First-principles data

Mo2Ni15Sr2 (space group #166) / r2SCAN meta-GGA / density 8.21 g/cm³ / cohesive energy 4.43 eV/atom / states at Fermi level 0.89 per eV per atom
CrGdGe3 (space group #194) / r2SCAN meta-GGA / density 7.61 g/cm³ / energy above competing phases 59 meV/atom / cohesive energy 4.22 eV/atom / states at Fermi level 0.27 per eV per atom
AuBa2BrO2 (space group #71) / r²SCAN+rVV10 / density 6.83 g/cm³ / cohesive energy 4.74 eV/atom
CCd2NaTi2 (space group #164) / r2SCAN meta-GGA / density 5.54 g/cm³ / energy above competing phases 54 meV/atom / cohesive energy 3.78 eV/atom / states at Fermi level 0.57 per eV per atom